r2SCAN gives a regular Si-Si bond with added 2 H near the interface of SiO2 on relaxed Si0.5Ge0.5(001) (0.7 Å into the Si0.5Ge0.5 from interface 2) (remark: one site in one model; not checked against measurements) a binding energy (positive if bound) relative to 2 separate atoms of interstitial H 8.6 Å into the Si0.5Ge0.5 (Fermi level at the VBM of Si0.5Ge0.5) of 2.62 eV, a binding energy (positive if bound) relative to 2 separate atoms of interstitial H 8.6 Å into the Si0.5Ge0.5 (Fermi level at mid-gap of Si0.5Ge0.5) of 2.74 eV and a binding energy (positive if bound) relative to 2 separate atoms of interstitial H 8.6 Å into the Si0.5Ge0.5 (Fermi level at the CBM of Si0.5Ge0.5) of 2.14 eV.